First-principles data

r2SCAN and HSE06 gives Li6Zr6HCl18 (P1) a static k value of 9.